First-principles data

HSE03 run on MgAgInTe3 (Cm) finished: calculated band gap = 1.03 eV